Calculated properties

According to r²SCAN, InAu3Ag2 (Pmmn) has a perceptual lightness L* of 92, a redness (a*) of -4, a b* of 18 and a colour coordinate C* (CIELAB) of 18.

According to r²SCAN, IrNiCr2 (P4/mmm) (remark: metallic, and in good metals electrons carry most of the heat) has a ratio of bulk modulus to shear modulus of 1.52, a longitudinal wave velocity of 5.62 km s⁻¹, a transverse speed of sound of 3.32 km s⁻¹, a mean sound velocity v_m of 3.68 km s⁻¹, a θ_Debye of 471 K and a κ_L,min of 1.3 W m-1 K-1.

At the r2SCAN+U level, CrAg3F6 (R-3c) shows a net spin moment of 0.30 Bohr magnetons per atom.

According to r²SCAN, ThBi2Ba3O9 (P-3m1) has an unsigned quadrupole coupling constant (QCC) of Th of 504 MHz and a highest ν_NQR(Th) of 151 MHz.

At the r²SCAN level, Sr3Rh4Sb4 (Immm) shows a ħω_p of 2.79 eV, a root mean square (RMS) electron velocity on the Fermi surface of 3.60 ×10⁵ m/s, an electrical resistivity times electron MFP of 25.1 ×10⁻¹⁶ Ω m², a minimum plasma frequency of 1.96 eV, a ħω_p (max) of 3.52 eV and an electrical resistivity times electron mean free path (ρ·λ) for transport along the best axis of 16.5 ×10⁻¹⁶ Ω m².

According to r2SCAN+rVV10, NpRb4Se5 (I4) has an occupied Se 4p band centre relative to E_F of -1.30 eV.

According to r²SCAN, BaO2 (C2/c) has an average Bader volume of Ba of 22.8 Å^3 and an average Bader volume of O of 13.4 Å^3.

At the r²SCAN level, Pt2Pd3Y (R-3m) shows an atomic volume of 16.4 Å³/atom.

At the r²SCAN level, LaPd3B (P4mm) shows an ε_1 at 633 nm of -0.56 and an imaginary permittivity ε″ at 633 nm of 19.

According to r2SCAN+rVV10, Cu2Cs3Br5 (Pnma) has a NN Cu–Br separation of 2.33 Å and a NN Cs–Br separation of 3.48 Å.

At the r²SCAN level, ZnPtSc2 (Fm-3m) shows a bulk modulus K of 117 GPa.

According to r²SCAN, Ga2AuPtLa (P4/nmm) has an interband imaginary permittivity ε″ at 3 eV of 8.8 and an interband imaginary permittivity ε″ at 5 eV of 8.3.